DFT results

WC predicts that Hg3ZnTe4 [Amm2] has a volume of 32.2 Å³/atom.